First-principles data

| formula | case | theory | remark | base-10 logarithm of the rate constant (s⁻¹) at 100 °C, with the adsorbed state as the initial state | base-10 logarithm of the rate constant (s⁻¹) at 200 °C, with the adsorbed state as the initial state |
|---|---|---|---|---|---|
| α-cristobalite SiO2(101) with 4.9 single silanols per nm² | reaction O-SiH3* + H2O2 → O-SiH2(OH)* + H2O (oxidant's insertion; following O-H* + SiH3(NiPr2) → O-SiH3* + HNiPr2; the grafted Si is bonded to one O of the surface), 1.63 nm² cell | transition-state theory on rev-vdW-DF2//r2SCAN+rVV10 | not checked against measurements | 5.2 | 6.5 |